Simulation summary

| formula | space group | system | theory | remark | result |
|---|---|---|---|---|---|
| CsCl-type CoAl | - | - | MS-PBEl | - | density of states within about 0.4 eV of the Fermi level 0.458 states/eV per atom |
| Rb3PtO4 | I4/mmm, No. 139 | - | BEEF-vdW | - | density of states within about 0.4 eV of the Fermi level 0.971 states/eV per atom |
| YPt4Ga2Al | R-3m, No. 166 | Si_Al, sublattice concentration 1/4 | LDA | - | density of states within about 0.4 eV of the Fermi level 0.308 states/eV per atom |
| Rh2Au3Zn4 | P-3m1, No. 164 | - | HSE06 | - | density of states within about 0.4 eV of the Fermi level 0.202 states/eV per atom |
| Mg8PdAu2 | Immm | In substituting for Mg (next to 2 Au, 8 Mg and 2 Pd), 1 in 32 | SOGGA | - | density of states within about 0.4 eV of the Fermi level 0.331 states/eV per atom |
| tetragonal rutile VO2 | - | - | r2SCAN | - | density of states within about 0.4 eV of the Fermi level 0.448 states/eV per atom; spin polarisation near the Fermi level 99.24 %; largest spin moment on one atom 1.108 μB |
| YAg5 | F-43m, No. 216 | Ag_Y^×, 24-atom host supercell | MS1 | - | density of states within about 0.4 eV of the Fermi level 0.435 states/eV per atom |
| Ca3LaTi4O12 | Pm | - | HSE06 | - | density of states within about 0.4 eV of the Fermi level 0.171 states/eV per atom |
| La2AuGa7 | P-4m2, No. 115 | Cu_Au, sublattice concentration 1/4 | PBEsol | - | density of states within about 0.4 eV of the Fermi level 0.314 states/eV per atom |
| Sr2AuZn4Al3 | P-4m2 | neutral Al vacancy (4-fold site), 40-atom cell | SG4 | - | density of states within about 0.4 eV of the Fermi level 0.458 states/eV per atom |
| face-centered cubic Ag | - | Pb_Ag, sublattice concentration 1/27 | HSE06 | doubtful | density of states within about 0.4 eV of the Fermi level 0.246 states/eV per atom |
| Sr8MgIn2 | Immm, No. 71 | Al_In, sublattice concentration 1/6 | HSE06 | - | density of states within about 0.4 eV of the Fermi level 0.661 states/eV per atom |
| Ru5AuGa6 | Immm, No. 71 | - | PBEsol | - | density of states within about 0.4 eV of the Fermi level 0.502 states/eV per atom; shear modulus (Hill average) 92.81 GPa; Young's modulus (Hill average) 242.9 GPa; Poisson's ratio (Hill average) 0.308; longitudinal speed of sound in a polycrystal 5.440 km/s; transverse speed of sound in a polycrystal 2.863 km/s |
| In3AlPSb3 | R3m, No. 160 | - | SCAN+rVV10 | - | density of states within about 0.4 eV of the Fermi level 0.054 states/eV per atom |
| Ba2Nb5O9 | P4/mmm | W substituting for Nb (5-fold site), 1 in 10 | HISS | doubtful | density of states within about 0.4 eV of the Fermi level 0.114 states/eV per atom |
| Ti2Rh | I4/mmm, No. 139 | Lu_Rh, sublattice concentration 1/9 | HISS | - | density of states within about 0.4 eV of the Fermi level 0.485 states/eV per atom |